[r2SCAN] Ag2CdTiS2Se2 (Fmm2, #42): hole eff. mass (directional harmonic avg.) = 0.906 m₀
[LDA] Lu7InO12 (Pm, #6) (remark: doubtful: it includes the strain energy of another functional's geometry): heat of formation = -3.59 eV atom⁻¹
[SCAN] MoCrN (P4/nmm), on the lattice of NbCrN: DOS within ~0.2 eV of EF = 0.460 states/eV per atom
[OFR2] PbGeTe4 (I422, #97): DOS within ~0.2 eV of EF = 0.169 states/eV per atom